compound  symmetry  method  result
hexagonal Ru$_3$Th$_7$  P6$_3$mc  DFT-r2SCAN  density ρ 11.82 g/cm³; decomposition energy (negative if stable) -52 meV atom⁻¹; energy of cohesion 6.47 eV/atom; DOS at the Fermi level 0.91 per eV per atom
Sc2ZrAs2Se2  P2/c  r2SCAN+rVV10  density ρ 5.10 g/cm³; decomposition energy (negative if stable) 56 meV atom⁻¹; energy of cohesion 5.30 eV/atom; DOS at the Fermi level 0.12 per eV per atom
tetragonal BaPdSi$_3$  I4mm  DFT-r2SCAN  density ρ 5.46 g/cm³; energy of cohesion 4.53 eV/atom; DOS at the Fermi level 0.35 per eV per atom
orthorhombic Cl$_4$CuRb$_2$  Cmce  DFT-PBE  density ρ 2.95 g/cm³; decomposition energy (negative if stable) 7 meV atom⁻¹; energy of cohesion 2.93 eV/atom